r2SCAN on HSE06 geometries gives the V_Ga–B_Ga center in zinc-blende gallium monoarsenide (F-43m) (charge 0, spin 3/2, about Cs symmetry) (remark: the ground state is unsure) a combined contribution of all arsenic atoms to the net spin magnetisation of 2.60 electrons, a combined contribution of all boron atoms to the net spin magnetisation of 0.01 electrons and a combined contribution of all gallium atoms to the net spin magnetisation of 0.39 electrons.